Computed values

Compound, Symmetry, Method, Result
Co2FeGe, P4/mmm, r2SCAN meta-GGA, avg. Bader vol. (Co) 11.5 Å3; avg. Bader vol. (Fe) 10.7 Å3; avg. Bader vol. (Ge) 13.4 Å3
Rb4Ge3B6O17, "Cc, #9", r2SCAN meta-GGA, avg. Bader vol. (Rb) 26.8 Å3; avg. Bader vol. (Ge) 7.8 Å3; avg. Bader vol. (B) 1.3 Å3; avg. Bader vol. (O) 15.7 Å3
Cu3NiSc2, "R-3m, #166", r2SCAN meta-GGA, avg. Bader vol. (Sc) 11.3 Å3; avg. Bader vol. (Ni) 16.4 Å3; avg. Bader vol. (Cu) 15.8 Å3
SnZnCuTi, "Pmmm, #47", r2SCAN meta-GGA, avg. Bader vol. (Ti) 11.2 Å3; avg. Bader vol. (Cu) 15.3 Å3; avg. Bader vol. (Zn) 15.4 Å3; avg. Bader vol. (Sn) 21.6 Å3